Calculated properties

hafnon (hafnium silicate), nickel on the hafnium site, charge -2, spin 1, approx. C2v by HSE06 → total hafnium spin population 0.00 electrons, total nickel spin population 1.81 electrons, total oxygen spin population 0.18 electrons, total silicon spin population 0.01 electrons
freestanding (010)-oriented monoclinic ZrO2 (P21/c) thin film with a thickness of 6 cation layers, 27 Å² surface cell, 2 H2O added to each of the top and bottom faces by one-shot HSE06 on r2SCAN+rVV10 orbitals and geometries (remark: not checked against measurements; sensitive to the arrangement of H; the k-mesh can miss a band edge) → ionisation energy (mean of both faces) 6.88 eV, χ (mean of both faces) 1.43 eV
fcc Cu bicrystal with substitutional Ta at its Σ5 (210)[001] symmetric tilt boundary, one tantalum atom for every 0.14 nm² of grain boundary, elongated normal to it at 0 K with transverse dimensions constrained, 30-site bicrystal of least width 3.6 Å, boundaries separated by 12 Å, strain based on the clean bicrystal's length, positive values tensile by RPBE → tensile stress at 18% strain 15.4 GPa, tensile stress at 21% strain 16.1 GPa, tensile stress at 24% strain 16.4 GPa, tensile stress at 25.5% strain 16.4 GPa, tensile stress at 26.25% strain 16.4 GPa
α-cristobalite SiO2(101) with 4.9 single silanols per nm², etch step (*NH)SiF(CH3)2 + H2O(g) → *NH2 + SiF(CH3)2(OH)(g) (H2O breaking the last Si-N back bond), 1.63 nm² cell by transition-state theory on RPBE//r2SCAN+rVV10 (remark: r2SCAN+rVV10 missed its lab check on barriers) → log10 reaction rate (s⁻¹ per free site, from gas, 1 Torr, 25 °C) -15.0, log10 reaction rate (s⁻¹ per free site, from gas, 1 Torr, 250 °C) -7.6, log10 reaction rate (s⁻¹ per free site, from gas, 1 Torr, 600 °C) -3.5, log10(k/s⁻¹) for barrier crossing from the adsorbed state at 25 °C -6.5
an O vacancy near the interface of orthorhombic Hf0.5Zr0.5O2(100) on amorphous Al2O3, 5.1 Å into the amorphous Al2O3 from interface 2, at a site bonded to 3 Al by HISS (remark: one site in one model; a metastable level in HSE06; a lower structure may be missing; the same calculation in HSE06 missed its lab check) → (+2/+1) charge transition level above the VBM of orthorhombic Hf0.5Zr0.5O2 4.09 eV
the reaction Ni(CH2CHCH2)2* → Ni(CH2CHCH2)(CH2CHCH)* + H* on Ni/Si-terminated NiSi(111) precovered with 1.7 CH2CHCH2 per nm², 1.16 nm² cell by RPBE//rev-vdW-DF2 (remark: the layer rearranges into a higher form than its reference, and a lower one may exist; it binds differently on the clean surface) → coverage-induced shift of the transition-state energy from its clean-surface value, both relative to the gas phase 0.91 eV
Cu substituting for Si at the Σ3 (111)[1-10] symmetric tilt boundary in fluorite NiSi2, areal solute density 1/0.88 nm⁻² by r2SCAN (remark: not checked against measurements) → min E_seg vs. substitutional solute in bulk NiSi2 (E_seg < 0: segregation favored) 1.57 eV
zinc-blende ZnS, arsenic on the zinc site, each chemical potential set to the energy per atom of the pure element by HSE06 (remark: not checked against measurements) → midgap formation energy 3.74 eV, thermodynamically stable charge state at E_F = E_VBM + E_g/2 1 e, E_form at the VBM (q = +3) 1.50 eV, E_form at the VBM (q = +2) 1.67 eV, E_form at the VBM (q = +1) 2.05 eV, E_form at the VBM (q = 0) 4.05 eV
w-ZnO with 12.5% Al and 6.25% compensating vacancies on the cation sublattice, zero pressure, single Zn39Al6O48 SQS realization, lowest switching path found with all atoms free to move independently, 48 f.u. by HSE06 on r2SCAN+rVV10 geometries (remark: not checked against measurements) → ΔE_sw (switching barrier) 25.8 meV per formula unit
α-Al2O3 (R-3c), Y on Al's site next to a vacancy of O, charge +1, spin 1/2, about C1 symmetry, nucleus: Al with 5 O at 1.75 to 1.97 Å, 3.83 Å from the atom with the most spin by HSE06 (remark: the isotropic part lacks core polarization) → ²⁷Al isotropic hyperfine coupling constant 23.6 MHz, ²⁷Al anisotropic hyperfine constant b (A∥ = a + 2b) 4.86 MHz
gallium zinc oxide (amorphous, 1 Ga per 1 Zn), Ga atom (bonded to 4 O; 2.39 Å from the defect) at interstitial H (charge +1; as a hydroxyl; nearest metals Ga at 2.4 Å, Ga at 2.5 Å, Ga at 2.6 Å, Zn at 2.9 Å and Zn at 3.1 Å) by r2SCAN (remark: not checked against measurements; a learned potential made the glass; includes a lasting rearrangement of the glass; without the cell's charged background, about 0.2 eV higher per unit of positive charge; with the core hole its sign may differ) → initial-state ΔBE(Ga 1s) vs. the Ga mean in the defect-free film 0.07 eV, Ga 1s binding energy shift without final-state effects, relative to the same atom in the absence of the defect 0.01 eV
Si-N bond cleavage in Si(OH)2F-NHSiH3 (silicon nitride cluster model) by HO2⁻ in water, O-O bond of HO2⁻ retained, extra explicit waters: 3, etchant: 1 M, mechanism: associative by ωB97M-V/C-PCM//B3LYP-D4 (remark: this method missed its lab check; in ωB97M-V/SMD it lies below a neighboring minimum, so is no barrier from that side) → free energy of the hydrogen-transfer transition state TS2 with respect to the isolated reactants at 25 °C 4.7 kJ mol⁻¹
the gas-phase abstraction Ni(Me-amd)2 + OH → Ni(CH3NC(CH2)NCH3)(Me-amd) + H2O, Me-amd: N,N'-dimethylacetamidinate by ωB97M-V//ωB97X-D3(BJ) (remark: this method missed its lab check on activation energies) → Δ‡H at 298 K (doublet PES, referenced to separated reactants) -65.3 kJ mol⁻¹
transition state for conversion of Ti(CH3)Cl3 and CH3OH into Ti(CH3O)Cl3 and CH4 by homogeneous vapor-phase protonolysis, on the singlet potential energy surface by ωB97X-D3(BJ) → Ti···C separation in the bond undergoing cleavage 2.28 Å, Mayer bond index of the breaking Ti···C bond 0.75, H···O separation in the bond undergoing cleavage 1.20 Å, Mayer bond index of the breaking H···O bond 0.42, forming Ti–O bond length 1.97 Å, forming-bond Ti-O Mayer BO 0.61
amorphous In-Zn oxide (In:Zn = 1:3), Zn atom (bonded to 4 O at 1.90 to 2.07 Å), defect-free, quenched sample 6 by r2SCAN (remark: such values missed their lab check; a learned potential made the glass) → nuclear quadrupole coupling constant C_Q of ⁶⁷Zn -25.4 MHz, asymmetry parameter η of the electric field gradient tensor 0.28
diamond-cubic germanium, substitutional iridium, uncharged, spin magnetic moment 1 μ_B by r2SCAN + T-matrix and Boltzmann transport (remark: this method missed its lab check; leaves out scattering by the defect's spin or reorientation) → defect concentration giving Δκ_L/κ_L,0 = −10% at 300 K 4.5e+18 cm⁻³, defect concentration giving Δκ_L/κ_L,0 = −50% at 300 K 9.4e+19 cm⁻³